At the DD-RSH-CAM level, interstitial H in Si2ON2 [Cmc21] (remark: a lower state may be missing; the host's gap may be too wide; this method missed its lab check) shows a (+/-) CTL above the VBM of 4.86 eV and a (+/-) CTL below the CBM of 3.25 eV. At the r²SCAN on r²SCAN+rVV10 geometries level, an O atom (in ClMoO2; bonded to Mo, and to Ru of the surface) of the adsorbed product of the step MoO2Cl2 → MoO2Cl* + Cl* on O-precovered Ru(0001) (0.25 ML, hcp sites, 2×2) (surface coverage 0.99 nm⁻²) (remark: the product may have lower forms) shows a ground-state Bader charge of O of -0.90 e, an O Bader charge (core-hole state, incl. hole charge) of -0.65 e and a ΔN<sub>Bader</sub> of the adsorbate (core-hole state minus ground state, overestimates charge transfer) of 0.84. According to HSE06 on r²SCAN geometries, an In atom (bonded to 6 O; 2.66 Å from the defect) at an O vacancy holding two H (charge +2; as one H on metal and a hydroxyl; the missing O was bonded to 2 In, 1 Ga and 1 Zn; nearest metals Zn at 2.0 Å, Ga at 2.1 Å, In at 2.5 Å, In at 2.9 Å and Ga at 3.2 Å) in a-InGaZnO (In:Ga:Zn = 1:2:1) (remark: such values missed their lab check, which had only other elements; a learned potential made the glass) has a QCC C_Q for In-115 of 171 MHz. According to PBEsol + spin-orbit coupling + Landauer transport, the Σ21 (4-21)[11-2] symmetric tilt grain boundary in fcc Ir (remark: the same calculation in r2SCAN missed its lab check) has a specific resistance (resistance × area) of 0.619 fΩ m², a ⟨R⟩, average electron reflection probability of 54.6 % and a Landauer–Büttiker conductance per unit area of 0.8808 ×10¹⁵ S/m². According to harmonic transition-state theory on RPBE//rev-vdW-DF2, Al(acac)(CH<sub>3</sub>)<sub>2</sub>* → Al(CH<sub>3</sub>)<sub>2</sub>* + acac* on the Al/Co-terminated CoAl(110) surface (acac: acetylacetonate) (remark: the program warned about an electronic state; only an estimate, as no saddle converged; the reactant is unbound in this method, so this means little) has a log10 k<sub>fwd</sub> (s⁻¹) at 200 °C of 5.2, a log10 k<sub>fwd</sub> (s⁻¹) at 300 °C of 6.8 and a log10 k<sub>fwd</sub> (s⁻¹) at 400 °C of 7.9. According to optB88-vdW//rev-vdW-DF2, AlFI/IrAl(110) with mixed Al/Ir termination (remark: the same calculation in rev-vdW-DF2 missed its lab check; some starts fell apart, so it may be short-lived) has a formation energy (reference phases: Al(s), HF(g), HI(g), H<sub>2</sub>(g)) of -4.59 eV. According to r²SCAN with HSE06 band edges, Ir on Si's site in 3C-SiC [F-43m] has a minimum stable charge state of 0.00 e. According to transition-state theory on r²SCAN+rVV10 (no better than guessing on published processes), the initial uptake of MoO2Cl2 after the inhibitor pyridine (100 Pa; a layer with a one-molecule gap in each cell wherever it stays) on bare C54-TiSi2(001) versus amorphous HfO2 with 6.7 OH per nm² (precursor at 10 Pa) (remark: this method missed its lab check on sticking probabilities; first steps on ideal surfaces, not a film's selectivity; one patch of a glass that a learned potential made; the slab has a lower form; this approach missed its lab check on selectivity; uptake on TiSi2(001) is rough) has an orders of magnitude in uptake-rate ratio, TiSi<sub>2</sub>(001) over HfO<sub>2</sub>, at 250 °C of 0.0, an orders of magnitude in uptake-rate ratio, TiSi<sub>2</sub>(001) over HfO<sub>2</sub>, at 400 °C of 0.0 and an orders of magnitude in uptake-rate ratio, TiSi<sub>2</sub>(001) over HfO<sub>2</sub>, at 550 °C of 0.0.